Computed values

r²SCAN+rVV10 predicts that a free-standing (100) film of 6 cation layers cut from polar orthorhombic (Pca21) Hf0.5Zr0.5O2 (polar axis c, Hf and Zr in alternate planes, 1×2 cell, bare, doped with 2 Dy for Hf and 1 O vacancy per 51 Å² cell, dopants in the second cation layer at the face with the lower vacuum level before doping) (remark: not checked against measurements; the doped film is only metastable) has a mean change on doping in the bond vectors of cation layer 1 (counted from the face with the higher vacuum level before doping) of 0.01 Å, a mean change on doping in the bond vectors of cation layer 2 (counted from the face with the higher vacuum level before doping) of 0.01 Å, a mean change on doping in the bond vectors of cation layer 3 (counted from the face with the higher vacuum level before doping) of 0.03 Å, a mean change on doping in the bond vectors of cation layer 4 (counted from the face with the higher vacuum level before doping) of 0.12 Å, a mean change on doping in the bond vectors of cation layer 5 (counted from the face with the higher vacuum level before doping) of 0.34 Å and a mean change on doping in the bond vectors of cation layer 6 (counted from the face with the higher vacuum level before doping) of 0.43 Å.
r²SCAN ΔSCF on r²SCAN+rVV10 geometries predicts that a C atom (bonded to H and 2 C; one of 4 alike) of intact adsorbed HfCp2Cl2 on hydroxylated (-111) face of monoclinic-phase ZrO2 bearing 4.5 bridging OH groups per square nanometer (0.75 nm⁻² coverage) (remark: not checked against measurements; partly dissociated, with a bond stretched by over 18%; at best metastable, as a reacted form is lower; a bond of the surface opens) has a core-level C 1s binding-energy shift (relative to C bonded to H, 2 C and Hf in gaseous HfCp2Cl2) of -2.31 eV, an initial-state part of the C 1s shift (relative to C bonded to H, 2 C and Hf in gaseous HfCp2Cl2) of -1.35 eV and a final-state (screening) part of the C 1s shift (relative to C bonded to H, 2 C and Hf in gaseous HfCp2Cl2) of -0.96 eV.
PBEsol ΔSCF on r²SCAN+rVV10 geometries gives a surface Ga atom (bonded to 3 O, and to Cl of the adsorbate; 0.1 Å below the adsorbate-free surface's top heavy atom; one of 2 alike) beside the adsorbed product of the step TiCl4 → TiCl3* + Cl* on β-Ga2O3 (010) surface without adsorbates (0.73 nm⁻² coverage) (remark: its lab check passed, but had no case like this; the surface is metastable, as it has a lower form; its calibration, in a metal, may not carry over; the product may have lower forms) a core-level Ga 2p3/2 binding energy (from the vacuum level of the adsorbate-free surface, calibrated to one measured line) of 1123.51 eV.
TASK predicts that V_N near the Si3N4/GaN interface on the polar faces of GaN (Si3N4/GaN interface #2 (N-polar, (000-1)), 1.8 Å on the amorphous Si3N4 side, bonded to 3 Si) (remark: one site in one model; the same calculation in HSE06 missed its lab check) has a transition level above valence band of GaN (+2/+1) of 1.41 eV and a transition level above valence band of GaN (+1/-1) of 2.11 eV.